Ge3SiO8 in P3221 | r2SCAN meta-GGA | mean Bader atomic volume of germanium: 7.6 Å^3 | mean Bader atomic volume of silicon: 2.8 Å^3 | mean Bader atomic volume of oxygen: 16.8 Å^3